trigonal Bi₂Sb₄SeTe₈ [P3m1, no. 156], +6.75% [11̄00]/[112̄0] shear strain | HSE06+D3 | calculated minimum direct band gap: 0.348 eV | strain energy per atom: 11.76 meV/atom | stress in shear: 1.743 GPa
orthorhombic Co-Rh-Pt compound Co₃Rh₃Pt₂ [Pmm2, no. 25] | MACE-MPA-0 (machine-learned potential) | VRH shear modulus G: 103.0 GPa | VRH-averaged elastic modulus E: 269.2 GPa | Poisson's ratio (Voigt–Reuss–Hill average): 0.306 | longitudinal acoustic velocity (polycrystalline average): 5.255 km s⁻¹ | polycrystalline shear wave velocity: 2.777 km s⁻¹ | elastic Debye temperature θD: 387.2 K